Computed values

| Formula | Symmetry | Case | Theory | Result |
|---|---|---|---|---|
| NiSrBr6 | R-3, #148 | - | HSE06 hybrid DFT | theoretical direct band gap 1.413 eV; Hill-averaged shear modulus GH 7.58 GPa; VRH Young's modulus 20.26 GPa; elastic modulus C11 29.65 GPa; elastic modulus C12 12.10 GPa; elastic modulus C13 16.80 GPa |
| Sb2AsS2 | C2/m, #12 | +2.25% (001) biaxial strain, out-of-plane dimension fixed | r2SCAN+D3(BJ) | theoretical direct band gap 0.605 eV |
| C5H4F2OS2 | C2/c | - | HSE06+D3 | theoretical direct band gap 4.520 eV |
| CuBSSe | Cc | at 8 GPa | vdW-DF3-opt1 | theoretical direct band gap 1.221 eV |